Calculated properties

P substituting for Ge (next to 2 Ge and 2 Si) in Sn2SiGe3 (space group Pmm2) (1 in 12) was studied in PBEsol (remark: doubtful), where its substitution energy equals 0.3 eV. A neutral Zr vacancy in HfZrAl4 (space group F-43m) (24-atom cell, from the pure elements) was studied in HSE06 (remark: doubtful: it includes the strain energy of another functional's geometry), where its formation energy equals 3.3 eV. Within r2SCAN+D3(BJ), YAu2Al2 (space group I4/mmm) is found to have a volume of 19 Å³/atom. Measurements on ZrSiO4 (amorphous) find a band gap of 6.0 eV. reidite (zirconium(IV) silicate) (space group I4<sub>1</sub>/a) was studied in HSE06, where its calculated widest gap near the Fermi level equals 5.977 eV and its calculated gap between filled and empty levels equals 5.977 eV. Within PBEsol, the (010) surface of Hg2Zn3S5 (space group Imm2) (9.9 Å film) is found to have an ionization potential of 5.6 eV. Within PBEsol, a S<sub>O</sub> center in BiBa<sub>2</sub>KO (space group P2/m) (substitution level 1/6) is found to have a substitution energy of 1.8 eV. The (001) surface of Cr3Co (space group Cmcm) (4.0 Å film) was studied in PBEsol (remark: doubtful), where its magnetic moment equals 0.4 μB/atom. Within r2SCAN+rVV10, ScYCSe (11-20) (space group R3m) (5.4 Å slab) is found to have an ionization potential of 3.7 eV. A V<sub>S</sub> (q = 0) center (site 2 of 3) in YSrBS<sub>4</sub> (space group P2<sub>1</sub>/m) (28 atoms per supercell, pure elements as reference) was studied in PBEsol, where its formation energy equals 3.6 eV. Within LDA, an Au<sub>Ir</sub> center in Cu<sub>4</sub>IrHf (space group F-43m) (substitution level 1/4) is found to have a density of states within about 0.4 eV of the Fermi level of 0.512 states/eV per atom. A neutral Pd-on-In antisite (8-fold site) in MgPd4In3 (space group I4/mmm) (32-atom cell) was studied in MS-B86bl, where its density of states within about 0.4 eV of the Fermi level equals 0.371 states/eV per atom. PdCrV<sub>2</sub> (space group Ama2) was studied in LDA (remark: doubtful: it includes the strain energy of another functional's geometry), where its energy of mixing from Cr3Pd and V3Pd in the Pm-3n structure equals 1.122 meV/atom. chalcopyrite lithium aluminum ditelluride (110) (20.2 Å slab) was studied in r²SCAN, where its electron affinity equals 3.4 eV. A neutral Sc vacancy in Sc4BiSb2 (space group I-42d) (28-atom cell, from the pure elements) was studied in LDA (remark: doubtful: it includes the strain energy of another functional's geometry), where its formation energy equals 1.5 eV. Within r²SCAN, an O<sub>i</sub> (q = 0) center in Ta<sub>2</sub>ZrK<sub>3</sub>O<sub>9</sub> (space group P-3m1) (45 atoms per supercell, pure elements as reference) is found to have a formation energy of 1.4 eV. Within MS1, SrScAgSSe2 (space group Cmcm) is found to have an electron effective mass of 0.74 m_e. Within HSE06, a Ca<sub>Ti</sub> center in lithium niobate-type magnesium titanium trioxide (substitution level 1/8) is found to have a lattice constant a of 5.107 Å, a lattice constant c of 13.99 Å, a mean distance from the doped site to its 3 nearest neighbours of 2.230 Å and a change in volume per atom of 3.898 %. Al<sub>5</sub>Ta<sub>4</sub> (space group I4/mmm) was studied in HSE06, where its density of states within about 0.4 eV of the Fermi level equals 0.307 states/eV per atom. Y<sub>6</sub>SbTe<sub>3</sub>S<sub>2</sub> (010) (space group C2/m) (6.2 Å slab) was studied in r2SCAN+rVV10, where its work function equals 2.7 eV. Pb<sub>3</sub>CdS<sub>4</sub> (space group Pm-3m) was studied in HSE06, where its density of states within about 0.4 eV of the Fermi level equals 0.057 states/eV per atom. A V<sub>Au</sub> (q = 0) center in GaZnAuTi (space group Pmmm) (supercell size: 32 atoms) was studied in LDA, where its density of states within about 0.4 eV of the Fermi level equals 0.662 states/eV per atom. Within r2SCAN+D3(BJ), a freestanding sheet of HfSSe (space group Cm) (thickness 1 layer) is found to have an electron affinity of 5.0 eV. A thin (010)-oriented layer of YbF<sub>3</sub> (ytterbium(III) fluoride) (~10 Å thick) was studied in HSE06 (remark: 4f levels left out), where its calculated band gap equals 9.1 eV. A sheet of Si2Te was studied in HSE06, where its calculated widest gap near the Fermi level equals 0.294 eV and its calculated gap between filled and empty levels equals 0.294 eV.